DFT results

r2SCAN+rVV10 run on Ga2MgSe2S2 (R-3m) finished: band centre from the valence band top (filled shells, S 3p) = -1.97 eV
r2SCAN+rVV10 run on C26H20N6O12 (P-1) finished: mean Bader charge (C) = 0.26 e, mean Bader charge (H) = 0.17 e, mean Bader charge (O) = -0.74 e, mean Bader charge (N) = -0.22 e